Computed values

We ran LC-ωPBE-D3(BJ)/SMD//B3LYP-D4 on the aqueous cleavage of the Si-O bond of Si(OH)2-O in the ring Si(OH)2O(Si(OH)2O) (a cluster model of strained SiO2) by OH⁻ (3 added explicit waters, c(etchant) = 1 mol/L, along the associative path) (remark: this method missed its lab check) and found that its G_rel of the reactant complex (RC) at 25 °C, with the infinitely separated reactants set to zero is -32.4 kJ mol⁻¹, its ΔG‡(TS1) relative to separated reactants (Si–O formation + 2 H transfers, 25 °C) is 6.7 kJ mol⁻¹, its ΔG(separated reactants → intermediate adduct) at 25 °C is -58.7 kJ mol⁻¹, its Gibbs free energy of TS2 (Si–O bond cleavage) relative to the separated reactants at 25 °C is -54.1 kJ mol⁻¹ and its product-complex free energy at 25 °C, referenced to the free reactants is -106.2 kJ mol⁻¹.

We ran LC-ωPBE-D3(BJ)/SMD//B3LYP-D4 on H3O⁺-assisted cleavage of the Sn–N bond in Sn(OH)3-NHSn(OH)3 (a model cluster for the oxidized tin nitride surface) by HF in water (pathway with the new ligand coordinating to the metal first, 3 additional explicit waters, preformed etchant complex at 1 mol/L) (remark: this method missed its lab check; includes the metal's uptake of water; the metal may hold too few waters; forms with a further bridge, which can be much lower, were left out) and found that its G_rel of the reactant complex (RC) at 25 °C, with the infinitely separated reactants set to zero is -105.8 kJ mol⁻¹, its ΔG of TS1 for Sn-F bond formation at 25 °C with respect to the separate reactants is -89.8 kJ mol⁻¹, its Gibbs free energy of the intermediate (bond intact, new non-water ligand on the metal) relative to the separated reactants at 25 °C is -161.8 kJ mol⁻¹, its Gibbs free energy of TS2 (Sn–N bond cleavage) relative to the separated reactants at 25 °C is -78.6 kJ mol⁻¹ and its product-complex free energy at 25 °C, referenced to the free reactants is -160.8 kJ mol⁻¹.

We ran ωB97M-V/C-PCM//B3LYP-D4 on the aqueous cleavage of the Si-F bond of Si(OH)3-F by HO2⁻ (keeping its O-O bond) (3 added explicit waters, c(etchant) = 1 mol/L, along the associative path) (remark: this method missed its lab check) and found that its G_rel of the reactant complex (RC) at 25 °C, with the infinitely separated reactants set to zero is -28.4 kJ mol⁻¹, its ΔG of TS1 for Si-O bond formation at 25 °C with respect to the separate reactants is 0.5 kJ mol⁻¹, its ΔG(separated reactants → intermediate adduct) at 25 °C is -27.2 kJ mol⁻¹, its Gibbs free energy of TS2 (Si–F bond cleavage) relative to the separated reactants at 25 °C is 0.0 kJ mol⁻¹ and its product-complex free energy at 25 °C, referenced to the free reactants is -27.2 kJ mol⁻¹.

When the Ge(GeH3)3-H + H2O2 reaction (Ge–H oxidation, aqueous, Ge cluster model) (3 extra explicit waters, c(etchant) = 1 mol/L, oxidation in one step) is calculated with r2SCAN-D4/SMD//B3LYP-D4 (remark: this method missed its lab check), the G_rel of the reactant complex (RC) at 25 °C, with the infinitely separated reactants set to zero is 28.1 kJ mol⁻¹, the relative Gibbs free energy of the TS (separated reactants = 0, 25 °C, forms Ge-O and H-O, breaks Ge-H and O-O, transfers 4 H) is 79.2 kJ mol⁻¹ and the product-complex free energy at 25 °C, referenced to the free reactants is -334.3 kJ mol⁻¹.